{"compound": "Cs4ZnCl6", "space_group": "Im-3m, no. 229", "system": "external pressure of 4.5 GPa", "method": "PET-MAD-S 1.6 (machine-learned potential)", "mean atomic volume [Å³ per atom]": 33.7}
{"compound": "BaCdBiF", "space_group": "P4/nmm, no. 129", "system": "uniaxial [001] strain of +2%", "method": "GGA-PBE", "remark": "without LO-TO splitting", "ω_max(Γ) [cm^-1]": 196}